Simulation summary

Within DFT-r2SCAN, the Ru_Mo + H_i defect complex in Mo (space group Im-3m, no. 229) (108-site supercell, 1.75 Å apart, sharing 2 host neighbours, H beside 3 Mo) is found to have a shortest H-Mo distance of 1.88 Å.